Calculated properties

We ran r2SCAN meta-GGA on CaNi2Zn3 [P6/mmm, No. 191] and found that its density is 6.37 g/cm^3, its energy above the convex hull of competing phases is -37 meV atom⁻¹, its cohesion energy is 2.94 eV atom⁻¹ and its D(EF) is 0.50 per eV per atom.